Calculations on the (0001) surface of VSn2 in P6422, no. 181 (9.7 Å thin film) with HSE yield an electronic DOS in a window of about ±0.2 eV centered on the Fermi energy of 0.365 states/eV per atom, a DOS spin polarization near E_F of -50.19 % and a maximum atom-resolved spin moment of 2.727 Bohr magnetons.
With HSE12s, we obtain for HfPd2Au in P4/mmm, no. 123 an electronic DOS in a window of about ±0.2 eV centered on the Fermi energy of 0.256 states/eV per atom and a mean Fermi velocity ⟨v_F⟩ of 8.186 10⁵ m/s.
With HSE, we obtain for the (010) surface of TaNbMoP3 in Amm2 (4.9 Å film) (remark: doubtful: the cells may differ in a second way, such as a distortion that only some of them made, so their differences needn't come from the stated change) an electronic DOS in a window of about ±0.2 eV centered on the Fermi energy of 0.436 states/eV per atom.
Calculations on the (0001) surface of Mg2PdAl in P63/mmc, no. 194 (4.3 Å thin film) with r2SCAN+SOC yield an electronic DOS in a window of about ±0.2 eV centered on the Fermi energy of 0.262 states/eV per atom.
Calculations on a (110) surface slab of YPdNiIn (roughly 9 Å in thickness, outermost In sites occupied by Tl) with GGA-PBEsol yield an electronic DOS in a window of about ±0.2 eV centered on the Fermi energy of 0.590 states/eV per atom.
With LDA, we obtain for a (110) surface slab of ZrAu2Ga (thickness ≈ 9 Å) an electronic DOS in a window of about ±0.2 eV centered on the Fermi energy of 0.677 states/eV per atom.
With r²SCAN, we obtain for the (10-10) surface of Mg3La3PdAu2 in P-62m, no. 189 (6.7 Å thin film) an electronic DOS in a window of about ±0.2 eV centered on the Fermi energy of 0.820 states/eV per atom.
Calculations on the (11-20) surface of TiIrGe in P-6m2, no. 187 (4.2 Å thin film) with optB88-vdW yield an electronic DOS in a window of about ±0.2 eV centered on the Fermi energy of 0.967 states/eV per atom.
With rMS-RPBEl, we obtain for Sc5Al3 in I4/mmm, no. 139 an electronic DOS in a window of about ±0.2 eV centered on the Fermi energy of 0.891 states/eV per atom.
Calculations on the (100) surface of YNiGe3 in Cmmm (4.0 Å film) with HSE (remark: doubtful) yield an electronic DOS in a window of about ±0.2 eV centered on the Fermi energy of 0.439 states/eV per atom.
Calculations on the (110) surface of Y5PtAu4 in P4/mmm (5.0 Å film) with GGA-PBEsol yield an electronic DOS in a window of about ±0.2 eV centered on the Fermi energy of 0.873 states/eV per atom.
Calculations on a (0001) surface slab of Co2Si3 (thickness ≈ 9 Å) with TM yield an electronic DOS in a window of about ±0.2 eV centered on the Fermi energy of 0.685 states/eV per atom.
With LDA, we obtain for the (11-20) surface of NiCu3 in P-6m2, no. 187 (7.5 Å thin film) an electronic DOS in a window of about ±0.2 eV centered on the Fermi energy of 0.636 states/eV per atom, a DOS spin polarization near E_F of -22.18 % and a maximum atom-resolved spin moment of 0.435 Bohr magnetons.
Calculations on Nb2CoSi2 in C2/m, no. 12 with r2SCAN+rVV10 yield an electronic DOS in a window of about ±0.2 eV centered on the Fermi energy of 0.489 states/eV per atom.
Calculations on LaCuIn3 in I4mm, no. 107 with r²SCAN yield an electronic DOS in a window of about ±0.2 eV centered on the Fermi energy of 0.309 states/eV per atom.
Calculations on the (100) surface of TaFePt2 in I4/mmm, no. 139 (5.7 Å thin film) with v2-sregTM yield an electronic DOS in a window of about ±0.2 eV centered on the Fermi energy of 0.948 states/eV per atom, a DOS spin polarization near E_F of -9.56 % and a maximum atom-resolved spin moment of 2.982 Bohr magnetons.
With GGA-PBEsol, we obtain for Hf2AlC MAX phase in P63/mmc an electronic DOS in a window of about ±0.2 eV centered on the Fermi energy of 0.301 states/eV per atom.
Calculations on B4NP2As in Cm with GGA-PBEsol yield an electronic DOS in a window of about ±0.2 eV centered on the Fermi energy of 0.063 states/eV per atom, a G_VRH of 115.0 GPa, an aggregate Young's modulus Y (VRH) of 282.9 GPa, a polycrystalline Poisson's ratio ν (Hill average) of 0.230, a longitudinal wave velocity of the polycrystalline aggregate of 9.452 km s⁻¹ and a S-wave velocity of the polycrystalline material of 5.598 km s⁻¹.
With GGA-PBEsol, we obtain for the (110) surface of Y2TeSe in P4mm, no. 99 (14.5 Å thin film) an electronic DOS in a window of about ±0.2 eV centered on the Fermi energy of 0.524 states/eV per atom.
Calculations on the (100) surface of zircon-type ytterbium vanadate (7.0 Å thin film) with LDA yield an electronic DOS in a window of about ±0.2 eV centered on the Fermi energy of 1.676 states/eV per atom, a DOS spin polarization near E_F of -99.44 % and a maximum atom-resolved spin moment of 0.801 Bohr magnetons.
Calculations on Au3Cu in Pm-3m with GGA-PBEsol (remark: doubtful) yield an electronic DOS in a window of about ±0.2 eV centered on the Fermi energy of 0.250 states/eV per atom.
Calculations on the (110) surface of Ta5Rh in P4/mmm, no. 123 (6.9 Å thin film) with GGA-PBEsol yield an electronic DOS in a window of about ±0.2 eV centered on the Fermi energy of 1.298 states/eV per atom.
With vdW-DF2, we obtain for the (110) surface of Ti3Ru2Pt in P4/mmm, no. 123 (8.8 Å thin film) an electronic DOS in a window of about ±0.2 eV centered on the Fermi energy of 0.744 states/eV per atom.
With GGA-PBEsol, we obtain for the (010) surface of Sr4Ca3Zn2 in C2/m, no. 12 (6.3 Å thin film) an electronic DOS in a window of about ±0.2 eV centered on the Fermi energy of 1.154 states/eV per atom.
Calculations on LaNiCuAl2 in P4/nmm, no. 129 with GGA-PBEsol yield an electronic DOS in a window of about ±0.2 eV centered on the Fermi energy of 0.870 states/eV per atom.
Calculations on the (100) surface of HfPt7 in I4/mmm (9.9 Å film) with HSE yield an electronic DOS in a window of about ±0.2 eV centered on the Fermi energy of 0.521 states/eV per atom.
With GGA-PBEsol, we obtain for Fe2Ir3 in R-3m, no. 166 an electronic DOS in a window of about ±0.2 eV centered on the Fermi energy of 1.097 states/eV per atom, a DOS spin polarization near E_F of 7.13 %, a G_VRH of 179.3 GPa, an aggregate Young's modulus Y (VRH) of 443.6 GPa, a C11 of 566.8 GPa and a C12 of 158.5 GPa.
Calculations on the (100) surface of Ta2AuAl in I4/mmm, no. 139 (5.8 Å thin film) with GGA-PBEsol yield an electronic DOS in a window of about ±0.2 eV centered on the Fermi energy of 0.835 states/eV per atom.
Calculations on the (11-20) surface of PtCuAl in P-3m1, no. 164 (4.2 Å thin film) with r2SCAN+SOC (remark: doubtful) yield an electronic DOS in a window of about ±0.2 eV centered on the Fermi energy of 0.418 states/eV per atom.
With HSE, we obtain for the (101) surface of PtAu4 in I4/m, no. 87 (3.4 Å thin film) (remark: doubtful) an electronic DOS in a window of about ±0.2 eV centered on the Fermi energy of 0.234 states/eV per atom.
With GGA-PBEsol, we obtain for a (001) surface slab of BaSnBi2 (roughly 9 angstroms thick, using the ordered phase's crystallographic axes, outermost bismuth atoms replaced by antimony) an electronic DOS in a window of about ±0.2 eV centered on the Fermi energy of 0.635 states/eV per atom.
Calculations on a (001) film of MgZrSn (about 8 Å thick (on the ordered crystal's own axes)) with GGA-PBEsol yield an electronic DOS in a window of about ±0.2 eV centered on the Fermi energy of 0.851 states/eV per atom.